Simulation summary

r2SCAN+rVV10 run on pyrite-type zinc diselenide(100) surface (Pa-3) finished: surface energy γ = 0.42 J m⁻²
DFT (r2SCAN) run on tetragonal B2 Be1 Re2(301) surface (P4/mbm) finished: surface energy γ = 2.91 J m⁻²
r2SCAN+rVV10 run on tetragonal Be7 Cd2 Te10 Zn1(201) surface (P-4m2) (remark: may be polar) finished: surface energy γ = 0.52 J m⁻²
DFT (r2SCAN) run on tetragonal Be2 N8 Si5(102) surface (P-42m) finished: surface energy γ = 3.03 J m⁻²
DFT (r2SCAN) run on cubic Nb3 W1(210) surface (Fm-3m) finished: surface energy γ = 2.75 J m⁻²
DFT (r2SCAN) run on Lu2Y2C3 (I213), (321) surface (remark: may be polar) finished: surface energy γ = 1.59 J m⁻²
DFT (r2SCAN) run on Ti2Nb3Al (P-3m1), (11-20) surface finished: surface energy γ = 2.11 J m⁻²
DFT (r2SCAN) run on tetragonal O6 Sn1 Sr1 Ti2(114) surface (I4mm) finished: surface energy γ = 0.86 J m⁻²
DFT (r2SCAN) run on TaW2B (Cmcm), (131) surface finished: surface energy γ = 3.42 J m⁻²
DFT (r2SCAN) run on monoclinic Li1 N12 Sn5 V1 Zn5(032) surface (Pc) (remark: may be polar) finished: surface energy γ = 1.56 J m⁻²
DFT (r2SCAN) run on Zn(OH)2·H2O (R3), (10-11) surface (remark: perhaps lowered by a distortion) finished: surface energy γ = 0.29 J m⁻²
DFT (r2SCAN) run on Cs3TaSb8 (C2), (11-1) surface finished: surface energy γ = 0.10 J m⁻²
r2SCAN+rVV10 run on cubic Hf2 Li1 S4(311) surface (Fd-3m) finished: surface energy γ = 0.91 J m⁻²
DFT (r2SCAN) run on IrPtP4 (P21/c), (100) surface (remark: may be polar) finished: surface energy γ = 1.37 J m⁻²
r2SCAN+rVV10 run on hexagonal Ba1 Pt3 Zn2(11-21) surface (P6/mmm) finished: surface energy γ = 1.43 J m⁻²
r2SCAN+rVV10 run on trigonal Hg2 Se6 Ta3(0001) surface (P-3m1) finished: surface energy γ = 0.21 J m⁻²
DFT (r2SCAN) run on monoclinic Ba2 O16 Te7(20-1) surface (C2) finished: surface energy γ = 0.44 J m⁻²
DFT (r2SCAN) run on rhombohedral Be5 Cd1 Se6(11-20) surface (R3) finished: surface energy γ = 0.42 J m⁻²
DFT (r2SCAN) run on hexagonal S2 Zr3(10-10) surface (P6₃/mmc) finished: surface energy γ = 1.68 J m⁻²
DFT (r2SCAN) run on rhombohedral Ca2 La2 Li12 Te3(10-14) surface (R-3m) finished: surface energy γ = 0.50 J m⁻²
DFT (r2SCAN) run on hexagonal Mg2 O5 Tl2(11-21) surface (P6₃/mmc) (remark: perhaps lowered by a distortion) finished: surface energy γ = 0.75 J m⁻²
r2SCAN+rVV10 run on tetragonal Cd2 Hg1(100) surface (I4/mmm) finished: surface energy γ = 0.70 J m⁻²
r2SCAN+rVV10 run on rhombohedral Se9 Te3(0001) surface (R3) finished: surface energy γ = 0.21 J m⁻²
r2SCAN+rVV10 run on monoclinic I3 Sb2 Tl1(201) surface (C2/m) finished: surface energy γ = 0.17 J m⁻²